Simulation summary

According to r2SCAN, the (10-10) surface of InGa15N16 in P3m1 (against: water) has a semilocal IP of 5.83 eV and an electron affinity Eea calculated with a semilocal XC functional of 3.69 eV.